Relaxed structures from a DFT study of MeOH adsorbed on bare zinc-blende ZnS(110)

They can include metastable forms and reference structures, such as a clean host or a free molecule. Learned potentials proposed many of the starting structures, and made any amorphous part.

A slab (CH4OS30Zn30), relaxed in r2SCAN+rVV10 with the first 24 atoms held:
66
Lattice="11.3905 0 0 0 10.7391 0 0 0 25" pbc="T T F"
S 1.899 3.935 5
S 5.695 3.935 5.001
S 9.492 3.935 5
S 1.899 9.304 5
S 5.695 9.304 5.001
S 9.492 9.304 5
Zn 0 5.002 5.55
Zn 3.797 5.002 5.551
Zn 7.594 5.002 5.551
Zn 0 10.371 5.551
Zn 3.797 10.371 5.551
Zn 7.594 10.371 5.551
S 0 1.351 7.039
S 3.797 1.351 7.039
S 7.594 1.351 7.039
Zn 1.899 2.704 6.959
Zn 5.695 2.704 6.959
Zn 9.492 2.704 6.959
S 0 6.721 7.039
S 3.797 6.72 7.039
S 7.594 6.72 7.039
Zn 1.899 8.074 6.959
Zn 5.695 8.073 6.959
Zn 9.492 8.074 6.959
S 1.897 4.007 8.931
S 5.7 4.018 8.921
S 9.498 4.005 8.936
Zn 0.005 5.378 8.937
Zn 3.791 5.371 8.929
Zn 7.604 5.374 8.933
S 1.894 9.369 8.933
S 5.698 9.369 8.929
S 9.49 9.368 8.937
Zn -0.001 10.735 8.934
Zn 3.793 10.723 8.932
Zn 7.593 10.734 8.932
S 0.003 1.347 10.83
S 3.794 1.341 10.798
S 7.591 1.348 10.83
Zn 5.678 2.684 10.848
S 0.016 6.734 10.831
S 3.797 6.731 10.817
S 7.586 6.713 10.836
Zn 1.909 2.692 10.893
Zn 9.495 2.692 10.899
Zn 1.92 8.115 10.935
Zn 5.687 8.094 10.912
Zn 9.495 8.066 10.911
Zn 3.759 5.016 12.283
Zn 7.596 4.986 12.305
Zn 11.378 5.007 12.299
Zn 0.03 10.369 12.329
Zn 7.602 10.351 12.307
Zn 3.829 10.577 12.558
S 5.662 3.925 12.834
S 1.883 3.933 12.858
S 9.488 3.923 12.868
S 1.936 9.335 12.882
S 5.709 9.297 12.861
S 9.51 9.307 12.864
H 4.483 2.072 13.765
O 4.006 1.273 14.058
H 5.526 0.633 15.347
C 4.468 0.903 15.367
H 3.881 0.04 15.673
H 4.3 1.726 16.06

A slab (CH4OS30Zn30), relaxed in r2SCAN+rVV10 with the first 24 atoms held:
66
Lattice="11.3905 0 0 0 10.7391 0 0 0 25" pbc="T T F"
S 1.899 3.935 5
S 5.695 3.935 5.001
S 9.492 3.935 5
S 1.899 9.304 5
S 5.695 9.304 5.001
S 9.492 9.304 5
Zn 0 5.002 5.55
Zn 3.797 5.002 5.551
Zn 7.594 5.002 5.551
Zn 0 10.371 5.551
Zn 3.797 10.371 5.551
Zn 7.594 10.371 5.551
S 0 1.351 7.039
S 3.797 1.351 7.039
S 7.594 1.351 7.039
Zn 1.899 2.704 6.959
Zn 5.695 2.704 6.959
Zn 9.492 2.704 6.959
S 0 6.721 7.039
S 3.797 6.72 7.039
S 7.594 6.72 7.039
Zn 1.899 8.074 6.959
Zn 5.695 8.073 6.959
Zn 9.492 8.074 6.959
S 1.896 4.014 8.925
S 5.698 4.007 8.93
S 9.488 4.005 8.936
Zn 3.802 5.37 8.927
Zn 7.591 5.377 8.938
Zn 11.383 5.372 8.932
S 1.895 9.371 8.926
S 5.701 9.371 8.932
S 9.496 9.368 8.937
Zn 0.001 10.736 8.934
Zn 3.799 10.724 8.934
Zn 7.597 10.735 8.933
S 0.005 1.347 10.834
S 3.797 1.333 10.806
S 7.593 1.349 10.829
S 0.01 6.71 10.835
S 3.8 6.737 10.81
S 7.58 6.735 10.831
Zn 1.918 2.683 10.858
Zn 5.68 2.684 10.882
Zn 9.495 2.692 10.899
Zn 1.906 8.097 10.909
Zn 5.677 8.12 10.933
Zn 9.496 8.065 10.911
Zn 0.005 4.986 12.31
Zn 3.822 5.026 12.275
Zn 7.615 5.008 12.296
Zn 0.005 10.353 12.32
Zn 7.579 10.366 12.321
Zn 3.765 10.57 12.575
S 1.937 3.926 12.841
S 5.706 3.942 12.842
S 9.5 3.923 12.869
S 1.893 9.289 12.858
S 5.671 9.339 12.883
S 9.483 9.305 12.864
H 3.213 2.075 13.881
O 3.566 1.203 14.13
H 5.361 1.915 14.926
C 4.493 1.326 15.223
H 4.798 0.316 15.483
H 3.995 1.79 16.074

A slab (CH4OS30Zn30), relaxed in r2SCAN+rVV10 with the first 24 atoms held:
66
Lattice="11.3905 0 0 0 10.7391 0 0 0 25" pbc="T T F"
S 1.899 3.935 5
S 5.695 3.935 5.001
S 9.492 3.935 5
S 1.899 9.304 5
S 5.695 9.304 5.001
S 9.492 9.304 5
Zn 0 5.002 5.55
Zn 3.797 5.002 5.551
Zn 7.594 5.002 5.551
Zn 0 10.371 5.551
Zn 3.797 10.371 5.551
Zn 7.594 10.371 5.551
S 0 1.351 7.039
S 3.797 1.351 7.039
S 7.594 1.351 7.039
Zn 1.899 2.704 6.959
Zn 5.695 2.704 6.959
Zn 9.492 2.704 6.959
S 0 6.721 7.039
S 3.797 6.72 7.039
S 7.594 6.72 7.039
Zn 1.899 8.074 6.959
Zn 5.695 8.073 6.959
Zn 9.492 8.074 6.959
Zn 0.005 0 8.927
Zn 3.795 0.008 8.937
Zn 7.587 0.003 8.933
S 1.904 4.002 8.932
S 5.699 3.999 8.937
S 9.489 4.001 8.926
Zn 0.002 5.355 8.934
Zn 3.8 5.365 8.934
Zn 7.595 5.367 8.934
S 1.902 9.377 8.929
S 5.691 9.374 8.936
S 9.49 9.383 8.925
S 7.604 1.341 10.835
S 0.004 1.368 10.809
S 3.784 1.366 10.831
S 0.001 6.703 10.807
S 3.797 6.719 10.83
S 7.599 6.717 10.834
Zn 1.881 2.75 10.933
Zn 5.699 2.696 10.912
Zn 9.5 2.728 10.909
Zn 1.884 8.054 10.881
Zn 5.698 8.062 10.899
Zn 9.513 8.052 10.858
Zn 3.783 4.996 12.321
Zn 7.6 4.984 12.32
Zn 0.026 10.396 12.274
Zn 3.819 10.378 12.296
Zn 7.6 10.356 12.31
Zn 11.361 5.201 12.576
S 1.909 9.312 12.842
S 9.531 9.295 12.841
S 5.688 3.936 12.864
S 9.488 3.92 12.858
S 1.876 3.968 12.883
S 5.703 9.293 12.869
H 10.829 7.445 13.88
O 11.17 6.57 14.132
H 1.604 7.245 14.894
C 0.722 6.688 15.212
H 1.001 5.674 15.49
H 0.248 7.184 16.059
